Formula	Symmetry	Functional	Result
USc3Na3Te8	R-3m, rhombohedral	r2SCAN+rVV10	average partial charge on sodium by Bader partitioning 0.85 e; average partial charge on scandium by Bader partitioning 1.71 e; average partial charge on uranium by Bader partitioning 1.77 e; average partial charge on tellurium by Bader partitioning -1.18 e
CrAl3Mg2S8	R-3m, rhombohedral	r²SCAN	average partial charge on magnesium by Bader partitioning 1.68 e; average partial charge on aluminum by Bader partitioning 2.37 e; average partial charge on chromium by Bader partitioning 1.44 e; average partial charge on sulfur by Bader partitioning -1.49 e
Ba5Bi3	P63/mcm	r2SCAN+rVV10	average partial charge on barium by Bader partitioning 1.16 e; average partial charge on bismuth by Bader partitioning -1.84 e
Al5NiTi	P4/mmm, tetragonal	r²SCAN	average partial charge on titanium by Bader partitioning 0.96 e; average partial charge on nickel by Bader partitioning -3.70 e; average partial charge on aluminum by Bader partitioning 0.55 e
PdRhYSi2	I-4m2, tetragonal	r²SCAN	average partial charge on yttrium by Bader partitioning 1.77 e; average partial charge on rhodium by Bader partitioning -0.97 e; average partial charge on palladium by Bader partitioning -0.86 e; average partial charge on silicon by Bader partitioning 0.03 e
tetragonal potassium hexabromotellurate	-	r2SCAN+rVV10	average partial charge on potassium by Bader partitioning 0.88 e; average partial charge on tellurium by Bader partitioning 1.42 e; average partial charge on bromine by Bader partitioning -0.53 e
Pt6IrRh	P4/mmm, tetragonal	r²SCAN	average partial charge on rhodium by Bader partitioning 0.24 e; average partial charge on iridium by Bader partitioning 0.16 e; average partial charge on platinum by Bader partitioning -0.07 e
Rh2PtZnO6	Cmmm, orthorhombic	r²SCAN	average partial charge on zinc by Bader partitioning 1.36 e; average partial charge on platinum by Bader partitioning 1.21 e; average partial charge on rhodium by Bader partitioning 1.56 e; average partial charge on oxygen by Bader partitioning -0.95 e